Computed values

With r2SCAN, we obtain for Rb3YI6O18 (P-1) an electric field gradient (EFG) V_zz at yttrium nuclei of -4.32 ×10²¹ V/m² and an EFG asymmetry parameter η at the Y site of 0.87.
With r2SCAN, we obtain for InRh4Ti3 (R-3m) an electric field gradient (EFG) V_zz at indium nuclei of -4.78 ×10²¹ V/m², an EFG asymmetry parameter η at the In site of 0.00, a magnitude of the In quadrupole coupling constant of 89.3 MHz and a highest In NQR frequency of 14.9 MHz.